- monoclinic Ga1 In1 Se4 Tl2 [P2/m, monoclinic], +0.5% biaxial strain in the (001) plane: PBEsol energy relative to the unstrained cell 0.252 meV/atom, mean in-plane stress, positive in tension 0.444 GPa
- orthorhombic Hf1 Si4 V3 [Pmm2, orthorhombic], -2% biaxial strain in the (100) plane: PBE volume 14.3 Å³ per atom
- trigonal Hg1 S2 Zn1 [P3m1, trigonal]: PBEsol density 6.170 g/cm³, mean distance to the nearest neighbour 2.378 Å, lattice constant a 3.949 Å, lattice constant c 6.579 Å, mean distance from the Zn site to its 4 nearest neighbours 2.364 Å
- hexagonal Mo1 N2 Zr1 [P-6m2, hexagonal]: PBEsol volume 10.7 Å³ per atom
- Al5P3As2 [R3m]: PBEsol hole mass (harmonic mean over directions) 0.300 m_e
- WMn [R-3m]: PBEsol (remark: not the ground state) density of states within about 0.2 eV of the Fermi level 1.255 states/eV per atom, mean Fermi velocity 3.758 10⁵ m/s, spin polarisation near the Fermi level 10.60 %, largest spin moment on one atom 1.179 μB, energy relative to the Cmmm structure 251.5 meV/atom
- tetragonal Ca1 O2 Te1 Ti1 [P4/mmm, tetragonal]: PBE volume 18.3 Å³ per atom
- GeSi2O6 [C2], +1.5% biaxial strain in the (100) plane: PBE (remark: doubtful) longest distance from O to its first shell of neighbours 1.771 Å